Within r²SCAN, a rubidium-for-strontium substitution in scheelite-type SrMoO₄ (I4₁/a) (substitution level 1/4) is found to have a calculated max. energy gap near EF of 4.018 eV and a calculated HOMO-LUMO energy gap ΔEHL of 0.000 eV.

A nitrogen-for-oxygen substitution (site 2 of 3) in CaMg₃O₄ (Pmmm) (substitution level 1/16) was studied in HSE, where its calculated max. energy gap near EF equals 2.783 eV, its calculated HOMO-LUMO energy gap ΔEHL equals 2.405 eV, its total spin moment ms of the cell equals 1 μB and its maximum local spin moment equals 0.700 μB.

Cd₂SnBr₆ (C2/m) was studied in HSE06+D3(BJ), where its calculated max. energy gap near EF equals 3.052 eV and its calculated HOMO-LUMO energy gap ΔEHL equals 3.052 eV.

A tin-for-lead substitution (7-fold site) in ordered PbS₀.₅Te₀.₅ (R3m) (substitution level 1/14) was studied in HSE, where its calculated max. energy gap near EF equals 1.375 eV and its calculated HOMO-LUMO energy gap ΔEHL equals 1.375 eV.